First-principles data

ωB97X-D3(BJ) predicts that gaseous W(C2Me2)(CO)5⁺ (doublet, cation of: (2-butyne)pentacarbonyltungsten) has a shortest W–C bond length (central atom to ligand) of 2.087 Å, a maximum W–C distance (central atom to ligand) of 2.158 Å, a smallest carbon–tungsten–carbon angle of 86 degrees, a θ_max(C–W–C) of 179 degrees, a smallest C-W-C2Me2 angle of 90 degrees and a largest C-W-C2Me2 angle of 180 degrees.